Computed values

Task: estimate the r2SCAN with HSE06 band edges result for Li on Sr's site in Sr3B2S6 (C2/c) (site 4e at 0 0.02 0.25, in the growth that favours it most).
Answer: E_form at the VBM (q = +1) 0.73 eV, E_form at the VBM (q = 0) 0.88 eV and E_form at the VBM (q = -1) 1.71 eV

Q: What does r²SCAN give for a random substitutional alloy of InScN (In content 63.3%) (P63mc)?
A: The mean In–N NN distance is 2.16 angstrom and the mean Sc–N NN distance is 2.11 angstrom.

Q: What does r²SCAN give for SrIrO4 (Pbcm)?
A: The nearest-neighbour bond length d(Ir–O) is 1.86 angstrom and the nearest-neighbour bond length d(Sr–O) is 2.49 angstrom.

Task: estimate the r2SCAN with HSE06 band edges result for a missing O atom in Zr3SiO8 (I-42m) (Wyckoff 8i, x = 0.2, y = 0.2, z = 0.42, growth conditions giving the defect its lowest formation energy).
Answer: E_form at the VBM (q = +2) -6.36 eV, E_form at the VBM (q = +1) -1.98 eV, E_form at the VBM (q = 0) 1.59 eV, E_form at the VBM (q = -1) 6.66 eV and E_form at the VBM (q = -2) 12.12 eV

Task: estimate the DD-RSH-CAM result for a lattice vacancy in type-II clathrate germanium (Fd-3m) (site 8a: 0.12 0.12 0.12) (remark: In silicon so small a cell misses the pairing of the vacancy's bonds, so +1 comes out stable, which it isn't, and in r2SCAN the levels were 0.4 eV off).
Answer: E(+/2+) - E_VBM 0.65 eV, E_CBM - E(+/2+) 0.84 eV, E(0/+) - E_VBM 0.73 eV, E_CBM - E(0/+) 0.76 eV, E(-/0) - E_VBM 1.47 eV and E_CBM - E(-/0) 0.02 eV

Q: What does r²SCAN give for the Li–P complex (Li_Ga–P_N) in wurtzite gallium mononitride (remark: Li_Ga–P_N can rearrange into a lower defect)?
A: The E(2-/-) - E_VBM is 1.51 eV.

Q: What does HSE06 give for the CuAl3P2Se2(001) surface (P-4m2) (outermost layer half a layer of Cu, subsurface Se, from the bulk band edges)?
A: The valence band maximum below the vacuum level is 5.42 eV.

Task: estimate the r2SCAN with HSE06 band edges result for a missing Pd atom in BaPd(PO4)2 (C2/m).
Answer: E(3-/2-) - E_VBM 2.50 eV and E_CBM - E(3-/2-) 0.10 eV

Q: What does r²SCAN give for the BiRhGeO6(10-12) surface (P-31c) (outermost layer 2 O, subsurface 2 O and RhGe)?
A: The surface energy is 0.69 J/m2.

Q: What does r²SCAN give for the CaIr3Si7(0001) surface (R-3c) (outermost layer half a layer of Ca, subsurface 3 Si)?
A: The mean tensile surface stress (τ_11 + τ_22)/2 is 1.2 N/m.

Task: estimate the r²SCAN result for the Mn3ZnC(111) surface (Pm-3m) (outermost layer Mn3Zn, subsurface C and, on the other side, outermost layer C, subsurface Mn3Zn).
Answer: surface energy averaged over both terminations 2.01 J/m2 and azimuthally averaged mean surface stress (tensile > 0) 1.2 N/m

Q: What does r2SCAN with HSE06 band edges give for Mg on Si's site in Ag2MgSiS4 (I-4)?
A: The unpaired electron number in the q = 0 state is 2, the unpaired electron number in the q = -1 state is 1 and the unpaired electron number in the q = -2 state is 0.00.